With r2SCAN meta-GGA, we obtain for Ga3Al3P2Sb4 (space group P3m1) (+1.5% uniaxial strain along [11-20], other dimensions held) (remark: without LO-TO splitting) a maximum zone-center phonon frequency (no LO-TO splitting) of 415 cm-1.
With DFT (PBEsol), we obtain for Cd3Hg3S2Se4 (space group P3m1) (remark: without LO-TO splitting) a maximum zone-center phonon frequency (no LO-TO splitting) of 270 cm-1.
With PET-OMat-S (machine-learned potential), we obtain for TiRuAs (space group P-62m) (remark: without LO-TO splitting) a maximum zone-center phonon frequency (no LO-TO splitting) of 287 cm-1.
With r2SCAN meta-GGA, we obtain for FeB (space group Cmcm) (remark: without LO-TO splitting) a maximum zone-center phonon frequency (no LO-TO splitting) of 818 cm-1.
Calculations on Mg4YSc3Ir2 (space group Amm2) (under biaxial strain of -0.75% in the (010) plane) with r2SCAN meta-GGA (remark: without LO-TO splitting) yield a maximum zone-center phonon frequency (no LO-TO splitting) of 265 cm-1.
Calculations on Au2AgGa2 (space group P-3m1) with HISS (remark: doubtful: it relaxed to a cell whose proportions differ from the given one's by over 8%; without LO-TO splitting) yield a maximum zone-center phonon frequency (no LO-TO splitting) of 233 cm-1.
With DFT (PBEsol), we obtain for LiAlSi2O6 (space group C222) (remark: without LO-TO splitting) a maximum zone-center phonon frequency (no LO-TO splitting) of 1149 cm-1.
Calculations on ZrTiNi (space group P4/nmm) with PET-OMat-S (machine-learned potential) (remark: without LO-TO splitting) yield a maximum zone-center phonon frequency (no LO-TO splitting) of 284 cm-1.